DFT results

1. In4 S1 Se3 in P3m1, trigonal, -2% biaxial strain in the (0001) plane: SevenNet-0+D3(BJ) (machine-learned potential) energy relative to the unstrained structure 6.966 meV atom⁻¹, average in-plane normal stress (+ tensile, − compressive) -2.020 GPa